Zn3ScGaO6 (R3m), at 300 K by r²SCAN => frequency below which heat is carried in 100 nm grains (50%) 107 cm-1, frequency below which heat is carried in 100 nm grains (90%) 241 cm-1